Computed values

Compound & Space group & System & Method & Remark & Conduction band minimum below the vacuum level [eV] \\
\hline
Li2 O1(001) surface & P4₂/mnm, #136 & slab thickness = 9.2 Å & r²SCAN+D4 & - & 1.4 \\
Al1 As3 B1 Ga1(100) surface & Imm2, #44 & slab thickness = 9.4 Å & r2SCAN & - & 4.8 \\
Ca2 I6 Mn1 & P3̄1m, #162 & ultrathin sheet, number of layers: 1 & HSE06 & - & 2.8 \\
MoBiO4 & Pnc2 & (010) surface, 5.4 Å film & HSE06 & doubtful: this k-mesh is coarse for a metal & 4.1 \\